Crystal & Space group & Case & Theory & Remark & ΔE$_{sub}$ [eV] \\
\hline
Co3CuN & Pm-3m & B substituting for N, 1 in 8 & r2SCAN+rVV10 & - & 1.20 \\
Sc$_{3}$AsTe & P2$_{1}$/m & substitutional In on the Sc site (12-fold site), 1 in 18 & DFT-r2SCAN & - & 0.74 \\
mitrofanovite Pt$_{3}$Te$_{4}$ & - & substitutional B on the Te site (site 2 of 2), 1 in 16 & DFT-HSE06 & - & 2.00 \\
CaYPd$_{4}$In$_{2}$ & P$\bar{6}$m2 & substitutional Ba on the Ca site, 1 in 4 & DFT-r2SCAN & - & 0.73 \\
Pd$_{9}$In$_{2}$Sb & P4/mmm & substitutional Ag on the In site, 1 in 8 & DFT-r2SCAN & doubtful & 1.92 \\
Bi$_{2}$Sn$_{3}$As$_{6}$ & Cm & substitutional Al on the Sn site (site 1 of 3), 1 in 9 & DFT (LDA) & doubtful: it includes the strain energy of another functional's geometry & -0.18 \\
fergusonite yttrium niobate & - & substitutional Br on the O site (4-fold site), 1 in 16 & DFT-r2SCAN & - & 5.65 \\
Ga$_{7}$N$_{2}$P$_{2}$As$_{3}$ & P1 & substitutional C on the N site (site 2 of 2), 1 in 4 & MACE-MPA-0+D3(BJ) (machine-learned potential) & - & 1.79 \\